Calculated properties

Calculations on NaC6 (space group P2/m) (spin-orbit: if heavy) with anisotropic Eliashberg theory in r2SCAN yield an anisotropic Eliashberg Tc with the r2SCAN functional (incl. SOC correction, if any) of 40.6 K.
With r2SCAN+U, we obtain for KMn2FeO6 (space group P-31m) (temperature: 300) (remark: without scattering by spins) a largest principal value of the r2SCAN+U BTE lattice thermal conductivity tensor at room temperature of 9.37 W m⁻¹ K⁻¹, an average κL at room temperature without isotope scattering (r2SCAN+U, phonon BTE) of 6.70 W m⁻¹ K⁻¹, a BTE-calculated LTC along the a axis at room temperature using r2SCAN+U of 9.37 W m⁻¹ K⁻¹, a lattice thermal conductivity along the b axis at room temperature (BTE, r2SCAN+U) of 9.37 W m⁻¹ K⁻¹ and a κph ∥ c (300 K, BTE, r2SCAN with Hubbard U) of 1.27 W m⁻¹ K⁻¹.
With r2SCAN meta-GGA, we obtain for Sc5HfN5 (space group C2/m) a r2SCAN electron-phonon resistivity at room temperature in the lowest-resistivity direction of 18.36 μΩ·cm.
Calculations on Al6TeO12 (space group R-3) with HSE06 hybrid DFT yield a calculated lowest direct bandgap of 5.09 eV, a calculated fundamental gap including spin–orbit effects of 5.10 eV, a calculated density of 4.76 g cm⁻³ and a decomposition energy (negative if stable) of 52 meV/atom.
Calculations on strontium scandate (space group Cmcm) with HSE06 hybrid DFT yield a HSE06 BTE lattice thermal conductivity κL in the best-conducting direction at room temperature of 10.72 W m⁻¹ K⁻¹.
With Boltzmann equation in PET-MAD, on a structure that the potential relaxed and DFT didn't, we obtain for NaTaTe2 (space group P6_3/mmc) (temperature: 300) a κC/(κP + κC) at room temperature (phonon BTE, ML potential) of 3.46 %, a MLIP-BTE ratio of four-phonon to total scattering for heat-conducting modes at room temperature of 9.9 %, a phonon MFP at 50% of cumulative κL at room temperature from the Boltzmann transport equation with an MLIP of 25.5 nm, a lattice contribution to the a-axis thermal conductivity at room temperature (MLFF + BTE) of 5.66 W m⁻¹ K⁻¹, a MLIP-BTE κl ∥ b at room temperature of 5.66 W m⁻¹ K⁻¹ and a lattice thermal conductivity along the c axis at room temperature (BTE, MLIP) of 1.85 W m⁻¹ K⁻¹.
Calculations on Zn3Si2O7 (space group P2_1) with r2SCAN meta-GGA yield a mean atomic volume of 12.6 Å³/atom.
With r2SCAN meta-GGA, we obtain for LiGaN (space group P-3m1) a calculated density of 4.73 g cm⁻³, a decomposition energy (negative if stable) of 65 meV/atom and a cohesive energy of 3.62 eV atom⁻¹.
Calculations on dicalcium plumbide (space group Pnma) (temperature: 600, bands: hse06, carriers: electrons, doping: 19) with phonons at Γ and the response to a field (r2SCAN) yield an εs (AMSET input) of 25.5 and an effective polar phonon frequency in energy units of 17 meV.
With HSE06, on the structure from r2SCAN+U, of the electrons alone, at long wavelengths, we obtain for gallium vanadate (space group C2/m) a n (HSE06) of 2.156 and an optical birefringence from the HSE06 hybrid functional of 0.275.
Calculations on RhTaO4 (space group I4_1md) with r2SCAN meta-GGA yield a shear modulus of 94.1 GPa and a Young's modulus of elasticity of 251 GPa.
With isotropic Eliashberg theory in PBEsol, we obtain for Pd6PH3 (space group P4mm) an isotropic Migdal–Eliashberg critical temperature of 0.4 K.
With r2SCAN+U, we obtain for spinel manganese gallate a bulk modulus B0 of 185 GPa.
With r2SCAN with independent particles and B3LYP's gap, where absorption reaches 1 per μm, we obtain for Li5Al3B2Te10 (space group I-4) (gap: own, wavelength: 532, thickness: 500) (remark: by direct transitions alone, 0.37 eV above the indirect gap) a threshold energy hν for an absorption coefficient of 1 per micron of 3.62 eV.
Calculations on BaSn2Sb2 (space group R-3m) with r2SCAN+rVV10 yield a shear modulus of 27 GPa and a Young's modulus of elasticity of 66 GPa.
Calculations on NiRuAl2 (space group P4/mmm) with r2SCAN meta-GGA yield a total magnetic moment per atom of 0.00 μB/atom.